DFT results

r2SCAN+rVV10 predicts that a surface O atom (bonded to H and 2 Al, and to C of the adsorbate; donating 2 H bonds to O; level with the adsorbate-free surface's top heavy atom) beside intact adsorbed CH2 on hydroxylated α-Al2O3(0001), with 15.3 bridging OH per nm² (coverage 0.73 per nm²) (remark: at best metastable, as a reacted form is lower) has a length of the O–H bond of 0.99 Å, a shortest O–Al bond length of 1.90 Å, a longest O–Al bond length of 2.12 Å, an O–C(ads) bond length of 1.56 Å and a shortest donated H-bond distance d(H···O) of 1.98 Å.